{"formula": "one CO molecule on free-standing monolayer h-BN with a ten-atom hole (two fused rings) whose 8 rim atoms each carry one H", "case": "the relaxed defect's two sides differ, and one is called the upper, in its physisorption well on the upper side", "xc": "HSE06-D3(BJ) on r2SCAN+rVV10 geometries", "computed Γ-point band gap (94-atom sheet supercell) [eV]": 5.10}